First-principles data

When the recoil ejection of Ga from the surface of F-covered GaN(0001), θ = 0.75 per top Ga atom (θ = 0° kick along the outward normal to Ga, anchored by 3 Ga-N and 2 Ga-F bonds, 1.78 Å below the highest atom, 1.05 nm² cell, 0 K) is calculated with r²SCAN, the mean length of its Ga-N bonds to the surface before the kick is 1.96 Å, the mean length of its Ga-F bonds to the surface before the kick is 2.20 Å, the Bader charge on the kicked Ga atom before the kick is 1.74 e, the mean Bader charge on the bonded F neighbors before the kick is -0.76 e and the mean Bader charge on the bonded N neighbors before the kick is -1.57 e.